Calculated properties

orthorhombic HgSTe₄Zn₄ in #44, (100) surface, 8.5 Å slab; SOGGA; ionisation energy: 5.3 eV